An O atom (in HO2; bonded to O, and to 2 In of the surface) of the adsorbed product of the step OH* + H2O2 → OOH* + H2O on hydroxylated (111) surface of bixbyite-type In2O3 with a bridging OH coverage of 3.4 nm⁻² (coverage 0.56 per nm²) was studied in PBEsol ΔSCF on r2SCAN+rVV10 geometries (remark: not checked against measurements; the product may have lower forms; less sure, as electrons probably drifted into a level that the hole pulls down), where its O 1s core-level shift with respect to O bound to H and another O in gaseous H2O2 equals -4.63 eV.
A freestanding 0.43-nm-diameter nanowire oriented along the [001] direction of titanium disilicide (space group Fddd, orthorhombic) (with a the shortest axis and c the longest, 9 atoms per repeat, as Ti3Si6, 300 K, current along the wire) was studied in r²SCAN (remark: not checked against measurements; partly reconstructed from the ideal cut; magnetic here, unlike the bulk, perhaps spuriously; another spin state competes; gapped, so only thermal carriers conduct and the value is very unsure), where its ballistic conductance Gb equals 0.0077 G₀, its ballistic Landauer conductance per cross-sectional area G/A equals 0.0040 ×10¹⁵ S/m², its (G_bal/A)/(G_bal/A)_bulk equals 0.0075 and its conductivity relative to bulk at the same constant relaxation time equals 0.0020.
Within PBEsol ΔSCF on r2SCAN+rVV10 geometries, a surface Ir atom (bonded to 9 Ir, and to C of the adsorbate; 0.1 Å above the adsorbate-free surface's top heavy atom) beside the adsorbed product of the step OMe* → O* + CH3* (earlier: OMe is adsorbed alone) on pristine Ir(111) (coverage 0.98 per nm²) (remark: the product may have lower forms) is found to have a BE(Ir 4f7/2) relative to the Fermi edge with single-line experimental calibration of 60.44 eV and a ΔEB(Ir 4f7/2) relative to the substrate line of -0.36 eV.
Within PBEsol on HSE06 geometries, an interstitial Mo atom (Mo(i)) in wurtzite gallium mononitride (charge +2, spin 1, about Cs symmetry, nucleus: Ga with 3 N at 1.81 to 2.07 Å, 1 Mo at 2.31 Å and 1 Ga at 2.73 Å, 2.31 Å from the atom with the most spin) (remark: the isotropic part lacks core polarization) is found to have a gallium-69 contact hyperfine constant of -101 MHz and a dipolar hyperfine coupling T(⁶⁹Ga) (A∥ = A_iso + 2T) of -0.59 MHz.